First-principles data

LDA predicts that Au2WS4 (P-42m) has a calculated electronic band gap of 0.62 eV.
HSE06@PBE gives NaCaBO3 (No. 15) a calculated electronic band gap of 5.06 eV.